Task: estimate the GGA-PBEsol result for W(Mo) (next to 2 Mo, 6 Si and 4 Ta) in orthorhombic TaMo2TiSi4 (No. 25) (1 in 8).
Answer: substitutional energy 0.37 eV

Q: What does PET-OMat-S (machine-learned potential) give for orthorhombic Pt6Co5W (No. 65)?
A: The modulus of rigidity (Hill average) is 106.1 GPa, the Hill Young's modulus EH is 269.0 GPa, the Poisson's ratio νH in the Hill approximation is 0.268, the longitudinal wave velocity of the polycrystalline aggregate is 4.494 km s⁻¹, the vt (polycrystal) is 2.529 km s⁻¹ and the elastic-constant Debye temperature TD is 349.6 K.

Task: estimate the PET-OMAD-S (machine-learned potential) result for Sb(Te) (site 2 of 3) in monoclinic ordered Hf0.5Zr0.5Se0.5Te1.5 (No. 8) (1 in 18) (remark: doubtful: it includes the strain energy of another functional's geometry).
Answer: substitutional energy 1.32 eV

Task: estimate the mBEEF result for Ga8TeSe5S2 (P1).
Answer: computed largest eigenvalue gap in the neighborhood of the Fermi level 1.502 eV and computed HOMO-LUMO gap 1.502 eV

Q: What does rev-vdW-DF2 give for Re(Nb) in 2H-NbS2 (No. 194) (12.5% Re)?
A: The DOS near EF (about ±0.4 eV) is 0.555 states/eV per atom.

Task: estimate the optB88-vdW result for O(N) (5-fold site) in orthorhombic K2BC3N3 (No. 43) (1 in 12).
Answer: computed HOMO-LUMO gap 1.015 eV

Q: What does r2SCAN+D3(BJ) give for monoclinic Sn6Se11S (No. 8)?
A: The volume per atom is 26.0 Å³ per atom.

Task: estimate the r2SCAN+rVV10 result for tetragonal Ni2La2O5 (No. 84).
Answer: computed band gap 1.06 eV

Task: estimate the SevenNet-l3i5 (machine-learned potential) result for orthorhombic BiCaO2I (No. 63).
Answer: K0 37 GPa

Task: estimate the PBEsol+DMFT result for a vanadium substitutional on Nb (site 1 of 2) in triclinic Nb3Ti5N8 (No. 2) (1 in 6).
Answer: largest persistent d-electron local moment in the paramagnet 1.685 Bohr magnetons and largest instantaneous d-shell magnetic moment 2.308 Bohr magnetons

Task: estimate the r²SCAN result for a neutral Ni vacancy in Ac2MnNiO6 (C2/m) (40-atom cell).
Answer: average outward movement of the atoms coordinating the defect site 0.092 angstrom and greatest distance moved by any host atom 0.156 angstrom

Q: What does HSE give for orthorhombic TiAgCu3Te4 (No. 23)?
A: The E_onset (α = 10 μm⁻¹) is 2.069 eV, the reflectance R at λ = 589 nm is 38.35 %, the refractive index n (λ = 589 nm) is 4.170, the k at 589 nm is 0.573, the refractive index n (λ = 193 nm) is 2.163 and the k at 193 nm is 2.089.

Task: estimate the GGA-PBEsol result for monoclinic ordered Al1.5Ga0.5Se2Te0.5S0.5 (No. 6).
Answer: ΔE_mix vs. Pmm2 Ga4Se4TeS and Pmm2 Al4Se4TeS 1.097 meV/atom

Task: estimate the HSE result for a (100)-oriented tetragonal ordered In0.2Al0.8P surface (No. 82) (17.5 Å film).
Answer: computed band gap 1.37 eV

Task: estimate the r2SCAN+SOC result for a (101)-oriented tetragonal Pt2Rh5 surface (No. 139) (8.0 Å film).
Answer: DOS near EF (about ±0.2 eV) 1.585 states/eV per atom

Q: What does r²SCAN give for In(Al) in tetragonal Al2YLa (No. 123) (1 in 16)?
A: The DOS near EF (about ±0.4 eV) is 0.464 states/eV per atom.